First-principles data

At the GFN1-xTB (tight binding) level, WTiMo2S8 in P3m1, No. 156 (remark: doubtful: it relaxed to a cell whose proportions differ from the given one's by over 8%) shows a density of states within about 0.4 eV of the Fermi level of 0.254 states/eV per atom.
At the SevenNet-0 (machine-learned potential) level, Ag$_2$Cu$_7$ in #139 shows a formation energy of 0.05 eV per atom.
According to HSE, Ba substituting for La in LaPdSn in Pnma (1 in 8) has a substitution energy of 1.16 eV.
At the GGA-PBEsol level, the SrAgZnSi$_2$(100) surface in #119 (thickness t = 6.4 Å) shows a density of states within about 0.2 eV of the Fermi level of 0.454 states/eV per atom.
At the HSE level, the (11-20) surface of AgIn3 in P-6m2 (9.7 Å film) shows a theoretical band gap of 0.00 eV.
According to r²SCAN, the neutral hydrogen vacancy (site 1 of 2) in rubidium silanide in #11 (simulation box of 30 atoms) has a mean outward shift of the defect site's first shell of neighbours of -0.071 Å and a largest shift of a host atom of 0.096 Å.
According to r²SCAN, a nanosheet of Ti$_2$MnTe$_6$ has a lattice constant a of 3.823 Å, a lattice constant b of 19.70 Å and a height between the outermost atoms of 3.479 Å.
At the GGA-PBEsol level, the WCr$_2$(001) surface in #139 (thickness t = 13.2 Å) shows a work function of 3.86 eV.